Calculated properties

crystal & symmetry & theory & remark & result \\
\hline
Al4NPSbAs & I-4 & mBJ & - & hole mass (harmonic mean over directions) 0.942 m_e \\
Pt2Ti2GeSi & R3m, #160 & r²SCAN & - & hole mass (harmonic mean over directions) 0.671 m_e \\
Rh3K3Te5Se & Cm, #8 & GGA-PBEsol & - & hole mass (harmonic mean over directions) 0.568 m_e; shear modulus (Hill average) 23.97 GPa; Young's modulus (Hill average) 61.24 GPa; highest zone-centre vibration of the computed cell 208.0 cm⁻¹; energy of mixing from KRhSe2 and KRhTe2 in the R-3m structure 10.01 meV/atom; Poisson's ratio (Hill average) 0.277 \\
Mg2Ge2PSb3 & C2, #5 & r²SCAN+D3(BJ) & - & hole mass (harmonic mean over directions) 0.176 m_e; highest zone-centre vibration of the computed cell 358.7 cm⁻¹ \\
BaHgSe2 (barium mercury selenide) & Amm2, #38 & r²SCAN+D3(BJ)+SOC & - & hole mass (harmonic mean over directions) 0.690 m_e \\
BaSrMgAs2 (barium strontium magnesium arsenide) & Cmc2_1, #36 & GGA-PBEsol & - & hole mass (harmonic mean over directions) 0.332 m_e; shear modulus (Hill average) 25.03 GPa; Young's modulus (Hill average) 62.15 GPa; Poisson's ratio (Hill average) 0.241; longitudinal speed of sound in a polycrystal 4.050 km/s \\
LiAgPb2I6 (lithium silver lead iodide) & R3, #146 & SCAN & doubtful & hole mass (harmonic mean over directions) 1.797 m_e \\
B5N4P & I-4 & GGA-PBEsol & - & hole mass (harmonic mean over directions) 0.573 m_e; shear modulus (Hill average) 293.0 GPa; Young's modulus (Hill average) 668.2 GPa; elastic constant C11 662.2 GPa; elastic constant C12 110.6 GPa \\
Y3ScPt4Sb4 (yttrium scandium platinum antimonide) & P-43m, #215 & GGA-PBEsol & - & hole mass (harmonic mean over directions) 0.133 m_e; shear modulus (Hill average) 54.62 GPa; Young's modulus (Hill average) 141.2 GPa; highest zone-centre vibration of the computed cell 232.7 cm⁻¹; energy of mixing from YPtSb and ScPtSb in the F-43m structure 6.313 meV/atom; Poisson's ratio (Hill average) 0.293 \\
BaSr2O3 (barium strontium oxide) & Immm, #71 & GGA-PBEsol & - & hole mass (harmonic mean over directions) 2.137 m_e \\
Al3PAs2 & P3m1, #156 & GGA-PBEsol & - & hole mass (harmonic mean over directions) 0.275 m_e; shear modulus (Hill average) 41.40 GPa; Young's modulus (Hill average) 105.3 GPa; elastic constant C11 140.1 GPa; elastic constant C12 49.52 GPa \\
Al4N3P & Pm, #6 & r²SCAN & - & hole mass (harmonic mean over directions) 0.395 m_e \\
NaK5O2S & Cm, #8 & GGA-PBEsol & doubtful & hole mass (harmonic mean over directions) 5.805 m_e \\
ZrLiAsO5 & C2/c, #15 & r²SCAN & doubtful & hole mass (harmonic mean over directions) 0.757 m_e \\
ZrPtO4 & I41md & r²SCAN & - & hole mass (harmonic mean over directions) 1.581 m_e \\
CdHgZn6Se8 & P3m1 & r²SCAN & - & hole mass (harmonic mean over directions) 0.333 m_e \\
NaAgSe (sodium silver selenide) & P6_3/mmc, #194 & HLE16 & - & hole mass (harmonic mean over directions) 0.331 m_e \\
BeZn4STe4 & I-4 & PBEsol+D3(BJ) & - & hole mass (harmonic mean over directions) 0.251 m_e \\
KAsTe2 & R3m & DFT-LDA & - & hole mass (harmonic mean over directions) 0.709 m_e \\
Sn3Se4TeS & Cm, #8 & optB88-vdW & doubtful: the gap is so narrow that the bands may be inverted & hole mass (harmonic mean over directions) 0.683 m_e \\
Sc4S3O4 & Amm2 & optB88-vdW & - & hole mass (harmonic mean over directions) 0.693 m_e \\
Y2Se3 (diyttrium triselenide) & C2/m, #12 & r²SCAN & - & hole mass (harmonic mean over directions) 0.555 m_e; shear modulus (Hill average) 29.74 GPa; Young's modulus (Hill average) 72.97 GPa; Poisson's ratio (Hill average) 0.227; longitudinal speed of sound in a polycrystal 4.204 km/s \\
KLiMgS2 (potassium lithium magnesium sulfide) & I-4m2, #119 & GGA-PBEsol & - & hole mass (harmonic mean over directions) 1.127 m_e; shear modulus (Hill average) 11.54 GPa; Young's modulus (Hill average) 30.39 GPa; elastic constant C11 70.46 GPa; elastic constant C12 8.69 GPa \\
Bi3Sr6IBr2 & C2/m, #12 & r²SCAN & - & hole mass (harmonic mean over directions) 0.427 m_e; highest zone-centre vibration of the computed cell 134.7 cm⁻¹; energy of mixing from Sr2BiI and Sr2BiBr in the R-3m structure 4.482 meV/atom \\
NaZnP (sodium zinc phosphide) & P-6m2, #187 & r²SCAN & - & hole mass (harmonic mean over directions) 0.275 m_e \\
SnZn4Se5 (tin zinc selenide) & I-4m2, #119 & r²SCAN & - & hole mass (harmonic mean over directions) 0.835 m_e \\
GaAl4N5 (gallium aluminum nitride) & Imm2, #44 & SG4 & doubtful & hole mass (harmonic mean over directions) 0.895 m_e \\
Hg2MgZn3S6 (mercury magnesium zinc sulfide) & Cm, #8 & DFT-LDA & - & hole mass (harmonic mean over directions) 0.269 m_e \\
CaBa2GeTe4 & P2/m, #10 & DFT-LDA & - & hole mass (harmonic mean over directions) 0.379 m_e \\
CaRhO6Br & P312 & GGA-PBEsol & - & hole mass (harmonic mean over directions) 1.265 m_e; shear modulus (Hill average) 55.21 GPa; Young's modulus (Hill average) 141.1 GPa; elastic constant C11 243.4 GPa; elastic constant C12 103.6 GPa \\
B3N2P & I-4m2, #119 & GFN1-xTB (tight binding) & doubtful & hole mass (harmonic mean over directions) 0.464 m_e \\
InGa2Al3P6 (indium gallium aluminum phosphide) & P3m1, #156 & r²SCAN+D3(BJ)-ATM & - & hole mass (harmonic mean over directions) 0.393 m_e \\